DFT results

formula; system; functional; remark; reaction barrier measured from the adsorbed initial state [eV]; transition-state energy relative to the separated reactants [eV]; ΔE‡_rev (adsorbed products → TS) [eV]
amorphous SiO₂ with a surface F coverage of 4.1 nm⁻²; "etch step (*O)SiF3 + HF(g) → *OH + SiF4(g) (HF breaking the last Si-O back bond; once the site has reacted with 2 HF), surface Si with pre-reaction bonds to F of 1.56, 1.57 and 1.57 Å and to O of 1.60 Å, of which the 1.60 Å one breaks, lateral cell area 1.45 nm²"; RPBE//r2SCAN+rVV10; "r2SCAN+rVV10 missed its lab check on barriers; one patch of a glass that a learned potential made; one site of one small amorphous model; the surface is metastable, as it has a lower form"; 1.52; 1.32; 1.38